First-principles data

At the PBEsol level, a 2D form of BiSbSnTe₄ shows an electron affinity of 4.37 eV.